Within PET-OMat-S (machine-learned potential), a neutral aluminum antisite on the phosphorus site (site 2 of 2) in Al2PAs [R3m, No. 160] (32-atom cell, from the pure elements) is found to have a formation enthalpy of 3.8 eV.

Within LDA, a neutral Sb vacancy in In2AlGaAs3Sb [Pm] (32-atom cell, from the pure elements) (remark: doubtful) is found to have a formation enthalpy of 1.7 eV.

Within WC, a neutral vacant nitrogen site (site 4 of 4) in GeSi2N4 [Cc, No. 9] (28-atom cell, from the pure elements) (remark: doubtful: it includes the strain energy of another functional's geometry) is found to have a formation enthalpy of 5.1 eV.

Within r2SCAN, a neutral vacant molybdenum site in cesium aluminum molybdate [P-3m1, No. 164] (36-atom cell, from the pure elements) (remark: doubtful: it includes the strain energy of another functional's geometry) is found to have a formation enthalpy of 17.2 eV.

Within PBEsol, a neutral Mg vacancy (next to 3 In and 9 Mg) in Mg5In [P-62m] (36-atom cell, Mg-rich) is found to have a formation enthalpy of 0.5 eV.

Within PBEsol, a neutral vacant nickel site (site 1 of 2) in orthorhombic dinickel silicide (24-atom cell, Si-rich) is found to have a formation enthalpy of 0.4 eV.

Within LDA, a neutral vacant tellurium site in TaMoS3Te [P3m1, No. 156] (24-atom cell, from the pure elements) (remark: doubtful: it includes the strain energy of another functional's geometry) is found to have a formation enthalpy of 2.5 eV.

A neutral vacant beryllium site in beryllium sulfate [I-4, No. 82] (30-atom cell, from the pure elements) was studied in PBEsol, where its formation enthalpy equals 9.3 eV.

Within PBE, a neutral Sb vacancy in InAlAsSb [Pmm2] (32-atom cell, from the pure elements) is found to have a formation enthalpy of 2.3 eV.

Neutral interstitial sulfur in potassium chromium disulfide [R-3m, No. 166] (28-atom cell, from the pure elements) was studied in PBE, where its formation enthalpy equals 1.7 eV.

Neutral interstitial nitrogen in Sc3InAl2N6 [P4mm, No. 99] (48-atom cell, from the pure elements) was studied in PBE, where its formation enthalpy equals 5.8 eV.

A neutral Na-on-Al antisite in alpha-NaAlO2 [R-3m] (under +1.2% of biaxial strain in the (0001) plane (on the ordered crystal's own axes), 28-atom cell, from the pure elements) was studied in PBE+D3(BJ) (remark: doubtful: it includes the strain energy of another functional's geometry), where its formation enthalpy equals 7.8 eV.